Formula  Space group  Case  Theory  Remark  Result
near-interfacial V_O in Si₀.₇₅Ge₀.₂₅(001)/SiO₂/HfO₂ (Si₀.₇₅Ge₀.₂₅ pseudomorphic to Si)  -  2.6 Å into the amorphous SiO2 from interface 1, the upper (001) face of Si0.75Ge0.25 against SiO2, total charge 0, reaction: among the atoms of Si-Si + HF, a step that breaks F-H and forms Hf-O, O-Hf, Si-H and Si-F  HSE06 + transition-state theory with a kT/h prefactor  one path at one site in one model; a more direct path may be much lower; not checked against measurements  log10 of the zero-point-corrected reverse rate per second (at 125 °C) -43.4; log10 of the zero-point-corrected reverse rate per second (at 400 °C) -20.2
Cl substituting for Cu at the (211) twin boundary in θ-CuAl2  -  1.36 solute atoms per nm²  GGA-PBEsol  not checked against measurements; may include another fault beside the boundary  segregation energy from the same sort of site in bulk CuAl2 (negative if bound) (most stable site) -0.74 eV
in-plane P diffusion at the Ir(111)/TiN(111) coincidence interface (N-terminated TiN)  -  coincidence-site match of 16:13 surface cells, θ = 13.9°, TiN strain 0.8%, 0.8%  GGA-PBEsol  the same calculation in r2SCAN missed its lab check; an idealized interface  segregation energy from its most stable site in bulk Ir (negative if bound) -2.58 eV
β-Ga₂O₃  -  complex of a C atom occupying an O lattice site and a Fe atom occupying a Ga lattice site, global-minimum configuration found for each charge state  HSE  the pair may not be bound; the supercell may bias an open shell's anisotropy; not checked against measurements  lowest principal value of the elastic dipole (positive if it expands the crystal) (charge 0) -4.1 eV; middle principal value of the elastic dipole (positive if it expands the crystal) (charge 0) 10.6 eV; highest principal value of the elastic dipole (positive if it expands the crystal) (charge 0) 13.4 eV
polar Pca2₁ phase of Hf₀.₅Zr₀.₅O₂ with 12.5 cat.% Y and compensating vacancies on 3.12% of O sites  -  epitaxially strained to the (001) plane of the polar phase at -2% biaxial strain, in its own lowest-energy orientation, single Hf₁₄Zr₁₄Y₄O₆₂ SQS  r2SCAN+rVV10  -  mean Bader charge of Y 2.25 e; mean Bader charge of Hf 2.72 e; mean Bader charge of Zr 2.68 e; mean Bader charge of O -1.36 e
ZnO  -  complex of a N atom occupying an O lattice site and a H interstitial defect, net spin moment: 1 μB for charge +3, 0 μB for charge +2  HSE  one charge is never the lowest (negative U); the pair isn't bound at some charges  transition level above valence band (+3/+2) 0.30 eV; transition level below conduction band (+3/+2) 2.24 eV
Ag interface diffusion at the Cu(111) ∥ TaN(0001) CSL interface (WC-type TaN, N termination)  -  coincidence-site match of 4:3 surface cells, θ = 30°, TaN strain -0.6%, -0.6%  RPBE  the same calculation in r2SCAN missed its lab check; an idealized interface  segregation energy from its most stable site in bulk Cu (negative if bound) -0.08 eV
amorphous In-Zn mixed oxide with a molar In-to-Zn ratio of 1:2  -  O atom (bonded to 2 In and 2 Zn; 3.09 Å from the defect) at an O vacancy holding one H (charge -1; as H on metal; the missing O was bonded to 2 In and 2 Zn; nearest metals In at 1.9 Å, Zn at 2.1 Å, Zn at 2.1 Å, In at 2.2 Å and Zn at 3.5 Å)  LAK on r2SCAN geometries  such values missed their lab check; a learned potential made the glass; it may ionize in a larger cell; metals trap two of the electrons, and in HSE06 such forms are almost never as stable as charge +1  quadrupole coupling C_Q of ¹⁷O -3.56 MHz
Au adsorbed on free-standing single-layer 2H-WSe₂ with 2% biaxial compressive strain  -  -  HSE  not checked against measurements  binding energy of the free neutral atom to the sheet (positive if bound) 0.40 eV
InP  -  Al interstitial defect, at the energy minimum of the migration path  HSE  a rival form or path lies close; the same calculation in r2SCAN missed its lab check  relaxation volume (charge +1, Fermi level at the valence band top) 22.5 Å³; relaxation volume (charge +1, Fermi level at the conduction band bottom) 36.7 Å³
monoclinic HfO₂(-111) fluorinated to 18.3 F atoms/nm²  -  S atom (in F3S, which has no bond to the surface; bonded to 3 F) of reacted SF4 (split into F3S (with no bond to the surface) and F (on Hf)), adsorbate coverage of 0.76 per nm²  HSE06 ΔSCF on r2SCAN+rVV10 geometries  not checked against measurements; the surface is metastable, as it has a lower form; other products may be lower; less sure, as electrons probably drifted into a level that the hole pulls down  core-level S 2p3/2 binding-energy shift (relative to S bonded to 4 F in gaseous SF4) 0.91 eV
a Ga dangling bond (backed by three N) near the interface of SiO2 on the polar faces of Al0.25Ga0.75N  -  0.6 Å into the Al0.25Ga0.75N from interface 1, the metal face, (0001), of Al0.25Ga0.75N against SiO2, total charge 0, reaction: Ga-H → bare Ga + H on a nearby anion  HISS  one path at one site in one model; the products have a lower arrangement; not checked against measurements  reverse barrier 0.10 eV; reaction energy (final less initial state) 1.96 eV
a-InGaZnO (In:Ga:Zn = 2:3:1)  -  O atom (bonded to 3 Ga; 3.62 Å from the defect) at an O vacancy holding one H (charge -1; as H on metal; the missing O was bonded to 2 In and 2 Ga; nearest metals Ga at 1.8 Å, In at 2.4 Å, Ga at 2.5 Å, In at 3.1 Å and In at 3.3 Å)  HSE06 on r2SCAN geometries  such values missed their lab check; a learned potential made the glass; it may ionize in a larger cell; metals trap two of the electrons, and in HSE06 such forms are almost never as stable as charge +1  quadrupole coupling C_Q of ¹⁷O 6.32 MHz
bixbyite In₂O₃  Ia-3  complex of a F atom occupying an O lattice site and a Ga atom occupying an In lattice site, global-minimum configuration found for each charge state  HSE  not checked against measurements  lowest principal value of the elastic dipole (positive if it expands the crystal) (charge +1, Fermi level at the valence band top) -7.4 eV; middle principal value of the elastic dipole (positive if it expands the crystal) (charge +1, Fermi level at the valence band top) -6.3 eV; highest principal value of the elastic dipole (positive if it expands the crystal) (charge +1, Fermi level at the valence band top) -5.7 eV
pristine (0001) face of the α polymorph of Al₂O₃  -  ordered monolayer of the thiol C12H23F3S (R-SH → RS* + H*, R = 12,12,12-trifluorododecyl, H* on a surface anion), grafting density 3.83 molecules/nm², 3 per simulation cell  r2SCAN+rVV10 on rev-vdW-DF2 geometries  this kind of calculation missed its lab check; such changes were mostly too negative; protons moved, so the layer isn't quite the equation's product; includes a rearrangement of the surface; a surface atom has sunk, which raises the work function, and another form may be as low  change in work function on coating (the step in the vacuum level, with no band bending) 2.02 eV
aqueous-phase scission of the gallium–nitrogen bond in Ga(NH₂)₂(NH₃)-NHGa(NH₂)₂(NH₃) (a molecular model for GaN) by the HF₂⁻ ion  -  3 additional explicit H₂O, etchant at 1 mol L⁻¹, path starting with binding of the new group at the metal center  ωB97M-V/C-PCM//B3LYP-D4  this method missed its lab check; includes the metal's uptake of water; the metal may hold too few waters; forms with a further bridge, which can be much lower, were left out  Gibbs energy of the reactant complex relative to the separated reactants (25 °C) -88.8 kJ/mol; Gibbs energy of the first transition state relative to the separated reactants (Ga-F forms, 25 °C) -48.9 kJ/mol; Gibbs energy of the intermediate relative to the separated reactants (with the bond whole and a new group other than water on the metal, 25 °C) -69.2 kJ/mol; Gibbs energy of the second transition state relative to the separated reactants (Ga-N breaks, 25 °C) -37.4 kJ/mol; Gibbs energy of the product complex relative to the separated reactants (25 °C) -79.5 kJ/mol
amorphous In-Zn mixed oxide with a molar In-to-Zn ratio of 1:3  -  O atom (bonded to 4 Zn; 3.56 Å from the defect) at interstitial H (charge -1; as a hydroxyl; nearest metals Zn at 2.5 Å, In at 2.5 Å, Zn at 2.6 Å, In at 2.7 Å and Zn at 2.7 Å)  r²SCAN  not checked against measurements; a learned potential made the glass; it may ionize in a larger cell; metals trap two of the electrons, and in HSE06 such forms are almost never as stable as charge +1; without the cell's charged background, about 0.2 eV higher per unit of positive charge; with the core hole its sign may differ  initial-state O 1s binding-energy shift (relative to its element's mean in the defect-free film) -0.24 eV; initial-state O 1s binding-energy shift (relative to the same atom without the defect) -0.06 eV
amorphous In-Ga mixed oxide with a molar In-to-Ga ratio of 1:1  -  O atom (bonded to 2 In and 2 Ga; 3.17 Å from the defect) at an O vacancy with one H 3.2 Å away (charge -1; as H on metal; the missing O was bonded to 3 In and 1 Ga; the metals nearest to the vacant site are Ga at 1.7 Å, In at 1.8 Å, In at 2.5 Å, Ga at 3.6 Å and Ga at 3.7 Å)  HSE06 on r2SCAN geometries  such values missed their lab check; a learned potential made the glass; metals trap two of the electrons, and in HSE06 such forms are almost never as stable as charge +1  quadrupole coupling C_Q of ¹⁷O 2.35 MHz
reaction Al(CH3CH(CH2)CH3)(EtCp)* → Al(EtCp)* + CH3CH(CH2)CH3* on Al-terminated NiAl(100)  -  -  optB88-vdW//rev-vdW-DF2  the same calculation in rev-vdW-DF2 missed its lab check; an adsorbate's ring lies on the surface, and has nearly left its metal  activation barrier from the adsorbed reactant 0.70 eV
reaction 3/2 [Cu(iPr-amd)]2(g) + 4 Al(CH3)3(g) → Cu3Al(s) + 3 Al(iPr-amd)(CH3)2(g) + 3 C2H4(g) + 3 H2(g)  -  iPr-amd: N,N'-diisopropylacetamidinate  optB88-vdW//rev-vdW-DF2  this method missed its lab check, putting depositions too far uphill  electronic reaction energy -3.68 eV; reaction free energy with each gas at 1 bar (200 °C) -5.69 eV; reaction free energy with each gas at 1 bar (300 °C) -6.03 eV; reaction free energy with each gas at 1 bar (400 °C) -6.36 eV
gas-phase dissociation S(OH)(OtBu)⁻ (rearranged) → S(OtBu)⁻ + OH  -  -  ωB97M-V//ωB97X-D3(BJ)  not checked against measurements  dissociation energy at 0 K 2.74 eV
(101) surface of α-cristobalite SiO₂ with 4.9 Q³ silanols per nm²  -  reaction In-O-H* + InMe3 → In-O-InMe2* + CH4 (next cycle's ligand exchange; following O-H* + InMe3 → O-InMe2* + CH4 and then O-InMe2* + H2O → O-InMe(OH)* + CH4 and then O-InMe(OH)* + H2O → O-In(OH)2* + CH4; the grafted In is bonded to one O and one OH of the surface), periodic cell with a 1.63 nm² cross section  rev-vdW-DF2//r2SCAN+rVV10  not checked against measurements; other bonds change too; the reference surface relaxed to a lower form; the starting fragment isn't quite the equation's  reaction energy (from the separated reactants to the separated products) -1.78 eV; reaction energy (from the separated reactants to the adsorbed products, before desorption) -1.96 eV; desorption energy of the gaseous product 0.19 eV
O vacancy near the interface of amorphous Al₂O₃ on monolayer MoS₂  -  Al₂O₃ (amorphous), 6.2 Å in from interface 1, site with aluminum coordination 3, μ_e at the valence band top of MoS₂ (monolayer), energy referred to O₂ molecules  HISS  one site in one model; a nearby site is lower; a lower state of another sort isn't counted; includes a wider rearrangement of the stack; not converged with the cell's size; a lower structure may be missing; not checked against measurements  formation energy (charge +2) 0.82 eV
clean tantalum (110) surface  -  ordered monolayer of the phosphonic acid C10H6F17O3P (R-PO(OH)2 → RPO3* + H2, R = 1H,1H,2H,2H-perfluorodecyl), grafting density 2.61 molecules/nm², 1 per simulation cell  optB88-vdW on rev-vdW-DF2 geometries  this kind of calculation missed its lab check; such changes were mostly too negative; noisy by about 0.05 eV  change in work function on coating -1.36 eV